First-principles data

Crystal; Space group; Theory; Remark; Result
AgMg₂InO₄; I4̄2m; WC; doubtful; hole mass (harmonic mean over directions) 2.160 m_e
MgSbS₂Br; C2/m; r2SCAN; -; hole mass (harmonic mean over directions) 2.666 m_e
YAgSeS; Cm; r2SCAN; -; "hole mass (harmonic mean over directions) 0.444 m_e; highest zone-centre vibration of the computed cell 281.4 cm⁻¹; energy of mixing from YAgS2 and YAgSe2 in the C2/m structure 7.705 meV/atom"
CaMg₃H₄N₄; P2; PBEsol; doubtful; hole mass (harmonic mean over directions) 1.784 m_e
SnPAsO₆; P312; PBEsol; -; "hole mass (harmonic mean over directions) 0.549 m_e; shear modulus (Hill average) 63.18 GPa; Young's modulus (Hill average) 164.4 GPa; elastic constant C11 308.0 GPa; elastic constant C12 120.7 GPa"
ordered Ga₀.₅Al₀.₅P₀.₂₅Sb₀.₇₅; Fmm2; HSE06; -; hole mass (harmonic mean over directions) 0.178 m_e
ZnPb₃S₂Se₂; Pmm2; HSE06; doubtful; hole mass (harmonic mean over directions) 0.225 m_e
SrS₃; Pc; PBEsol; -; "hole mass (harmonic mean over directions) 0.871 m_e; shear modulus (Hill average) 13.32 GPa; Young's modulus (Hill average) 35.54 GPa; highest zone-centre vibration of the computed cell 463.7 cm⁻¹; Poisson's ratio (Hill average) 0.334; longitudinal speed of sound in a polycrystal 4.095 km/s"
LiSr₂LaSe₄; P2/m; PBEsol; -; "hole mass (harmonic mean over directions) 0.707 m_e; shear modulus (Hill average) 26.19 GPa; Young's modulus (Hill average) 65.89 GPa; Poisson's ratio (Hill average) 0.258; longitudinal speed of sound in a polycrystal 4.102 km/s"
Zn2HfSiO6; R3; MGGAC; -; hole mass (harmonic mean over directions) 2.945 m_e
Rb₂PoI₆; I4/m; LDA; doubtful; hole mass (harmonic mean over directions) 0.738 m_e
half-Heusler ZrNiGe; F-43m; r2SCAN; -; hole mass (harmonic mean over directions) 0.538 m_e
Ba₂HFBr₂; P4̄m2; vdW-DF2; -; "hole mass (harmonic mean over directions) 1.768 m_e; shear modulus (Hill average) 16.87 GPa; Young's modulus (Hill average) 43.57 GPa; elastic constant C11 59.69 GPa; elastic constant C12 21.75 GPa"
GaPOS₃; P1; r2SCAN; doubtful: two programs disagree under PBEsol; hole mass (harmonic mean over directions) 1.521 m_e
Al4S4IClBr2; P1; r²SCAN+D4; doubtful; hole mass (harmonic mean over directions) 1.351 m_e
K₂YbCl₄; I4/mmm; AM05; 4f levels left out; hole mass (harmonic mean over directions) 2.443 m_e